Calculated properties

Within DFT-PBEsol, U₄Co₄GaAl (space group P4/m) (element: H) is found to have an avg. E_bind per interstitial H atom of 0.12 eV, a volume increase of the H-filled structure relative to the unfilled host of 10.0 %, a hydrogen atoms accommodated per host formula unit of 4, an energy of the H-filled structure relative to competing phases of 150 meV atom⁻¹ and an average volume change per H atom added of 4.1 Å³.